Simulation summary

[HSE06] V_O–H complex near the a-Al2O3/a-In3GaZn2O8 interface, z = 1.3 Å into amorphous Al2O3, with z = 0 at interface 1 (remark: one site in one model; includes a wider rearrangement of the stack; not checked against measurements): energy required to remove the H atom to a free neutral atom at fixed defect charge +1 = 3.62 eV
[r2SCAN] an O vacancy with added H near the interface of amorphous SiO2 on amorphous InGaZnO4 (model 2), 6.6 Å into the amorphous InGaZnO4 from interface 1 (remark: one site in one model; the passivant doesn't stay bonded at the defect; not checked against measurements): energy required to remove the H atom to a free neutral atom at fixed defect charge +1 = 3.81 eV